Simulation summary

| formula | space group | system | theory | work function φ [eV] |
|---|---|---|---|---|
| MgY$_4$Te$_5$(001) surface | I4/m, tetragonal | film thickness 9.1 Å | HSE06 | 2.76 |
| Sc$_6$Zr$_2$O(100) surface | C2/m, monoclinic | film thickness 11.6 Å | LDA | 3.57 |
| K$_3$WS$_4$(001) surface | I$\bar{4}$3m, cubic | film thickness 7.6 Å | HSE06 | 3.07 |
| BaMgAu | - | (101) film, about 12 Å thick (on the ordered crystal's own axes) | HSE06 | 3.36 |
| Sc$_2$ZnN(001) surface | Cmcm, orthorhombic | film thickness 8.8 Å | PBEsol | 3.48 |
| CaMg4Pd2 | P42/mnm | (001) surface, 6.6 Å film | HSE06 | 3.65 |
| ZrW$_4$Mo$_5$(110) surface | P4/mmm, tetragonal | film thickness 6.7 Å | PBEsol | 4.74 |
| Y2Sc2Ge2N | I4/mmm | (100) surface, 10.6 Å film | HSE06 | 3.43 |
| Pt2CuIn4 | R-3m | (11-20) surface, 6.4 Å film | r2SCAN | 4.36 |
| Ni$_7$Zn$_3$(100) surface | C2/m, monoclinic | film thickness 12.4 Å | optB88-vdW | 4.13 |
| Hf3Cr2N5 | I4/mmm | (001) surface, 10.9 Å film | r2SCAN+rVV10 | 2.20 |
| PtPdTe$_4$(110) surface | C2/m, monoclinic | film thickness 7.9 Å | r2SCAN | 4.80 |